First-principles data

Compound & Symmetry & System & Functional & Remark & Result & experiment \\
\hline
ZnS & P6$_3$mc & ε$_{biax}$ = +3% in the (0001) plane & SevenNet-l3i5 (machine-learned potential) & - & E(ε) − E(0) 14.95 meV/atom; mean in-plane stress σ$_∥$ (positive = tensile) 3.784 GPa & - \\
InYSc$_2$O$_6$ & R3 & ε$_{biax}$ = +1% in the (0001) plane & r²SCAN & - & unit-cell parameter a 5.553 angstrom; cell length c 14.35 angstrom; density 5.065 g/cc; average nearest-neighbor distance ⟨d$_{NN}$⟩ 2.106 angstrom; shortest bond length from Sc to its first coordination sphere 2.073 angstrom; maximum first-shell bond length around scandium 2.219 angstrom & - \\
CrSr$_2$As$_2$O$_9$ & P2$_1$/m & - & PBE+U & - & ΔE$_f$ -2.40 eV atom⁻¹ & - \\
Ni$_2$CoSi$_6$ & Immm & ε$_{biax}$ = -0.75% in the (001) plane & SevenNet-0 (machine-learned potential) & - & E(ε) − E(0) 0.539 meV/atom; mean in-plane stress σ$_∥$ (positive = tensile) -0.951 GPa & - \\
AlGa$_2$InO$_6$ & Cm & under uniaxial strain of +2% in the [010] direction & r²SCAN & doubtful & m$_h$* (harmonic average over directions) 2.949 m₀ & - \\
LiHf & P-6m2 & - & PET-OMat-S (machine-learned potential) & - & mean atomic volume 20.8 A^3/atom & - \\
Ga$_2$NAs & P-4m2 & shear strain of +2.25% between the [001] and [110] directions & PBE+D3 & - & E(ε) − E(0) 1.783 meV/atom; τ 1.482 GPa & - \\
ordered Si$_{0.5}$Sn$_{0.5}$ & R-3m & - & PET-OMat-S (machine-learned potential) & - & Hill shear modulus 20.54 GPa; isotropic Young's modulus in the Voigt–Reuss–Hill (VRH) scheme 53.88 GPa; elastic modulus C$_{11}$ 68.92 GPa; elastic modulus C$_{12}$ 32.84 GPa; elastic modulus C$_{13}$ 33.39 GPa; elastic modulus C$_{33}$ 97.61 GPa & - \\
Bi$_5$Pb & P-62m & at a pressure of 6 GPa & GGA-PBEsol & - & unit-cell parameter a 5.933 angstrom; cell length c 5.436 angstrom; density 12.55 g/cc; average nearest-neighbor distance ⟨d$_{NN}$⟩ 3.361 angstrom & - \\
VTa$_3$Se$_8$ & P3m1 & - & PBE+D3(BJ) & - & density 8.271 g/cc; average nearest-neighbor distance ⟨d$_{NN}$⟩ 2.568 angstrom; unit-cell parameter a 3.402 angstrom; cell length c 24.55 angstrom; mean bond length between the Ta site and its 6 nearest neighbours 2.590 angstrom & - \\
Zr3Si2O10 & C2/m & - & GGA-PBEsol & - & m$_h$* (harmonic average over directions) 1.480 m₀ & - \\
ZnO & Fm-3m & fixed NiO cell & GGA-PBEsol & - & Hill shear modulus 95.10 GPa; isotropic Young's modulus in the Voigt–Reuss–Hill (VRH) scheme 258.5 GPa; elastic modulus C$_{11}$ 470.7 GPa; elastic modulus C$_{12}$ 223.8 GPa; elastic modulus C$_{44}$ 79.81 GPa & unstrained ZnO (P63mc): Young's modulus = 125 GPa (polycrystal, 298 K); unstrained ZnO (wurtzite, P63mc): shear modulus = 44 GPa (ceramic) \\